First-principles data

According to a collision-limit estimate on PBE0-D3(BJ), the gas-phase reaction La(allyl)3 → La(allyl)2 + allyl (remark: not checked against measurements) has an upper-bound log10 k(p→∞) at 200 °C, with k in s⁻¹ of -11.3, an upper-bound log10 k(p→∞) at 300 °C, with k in s⁻¹ of -5.9 and an upper-bound log10 k(p→∞) at 400 °C, with k in s⁻¹ of -2.1.